Calculated properties

Within DFT-r2SCAN, C on O's site in alpha-Al2O3 (R-3c) (charge -2) is found to have a minimum principal value of the onsite force-constant tensor Φii of the carbon atom of 16.9 eV/Å², a middle eigenvalue of the on-site force-constant matrix of C of 36.5 eV/Å² and a C self-force constant along the stiffest principal axis of 45.9 eV/Å². C on O's site in monoclinic HfO2 (P21/c) (threefold O site, charge +4, C relaxed off the site, like an interstitial beside a vacancy) was studied in DFT-PBEsol, where its minimum principal value of the onsite force-constant tensor Φii of the carbon atom equals 5.6 eV/Å², its middle eigenvalue of the on-site force-constant matrix of C equals 39.3 eV/Å² and its C self-force constant along the stiffest principal axis equals 47.0 eV/Å². Within DFT-r2SCAN, a carbon atom occupying a nitrogen lattice site (C(N)) in AlN (uncharged, spin magnetic moment 1 μB) is found to have a minimum principal value of the onsite force-constant tensor Φii of the carbon atom of 13.7 eV/Å², a middle eigenvalue of the on-site force-constant matrix of C of 17.7 eV/Å² and a C self-force constant along the stiffest principal axis of 23.0 eV/Å². Within DFT-r2SCAN, C on O's site in beta-Ga2O3 (C2/m) (threefold (two tetrahedral Ga neighbors) O site, neutral, C relaxed off the site) is found to have a minimum principal value of the onsite force-constant tensor Φii of the carbon atom of 14.4 eV/Å², a middle eigenvalue of the on-site force-constant matrix of C of 25.1 eV/Å² and a C self-force constant along the stiffest principal axis of 27.1 eV/Å². Within DFT-r2SCAN, C on O's site in MgO (Fm-3m) (neutral, 2 unpaired electrons) is found to have a minimum principal value of the onsite force-constant tensor Φii of the carbon atom of 14.0 eV/Å², a middle eigenvalue of the on-site force-constant matrix of C of 14.0 eV/Å² and a C self-force constant along the stiffest principal axis of 16.4 eV/Å². Within DFT-r2SCAN, C on O's site in wurtzite ZnO (P63mc) (neutral, 2 unpaired electrons) is found to have a minimum principal value of the onsite force-constant tensor Φii of the carbon atom of 8.1 eV/Å², a middle eigenvalue of the on-site force-constant matrix of C of 8.6 eV/Å² and a C self-force constant along the stiffest principal axis of 14.5 eV/Å².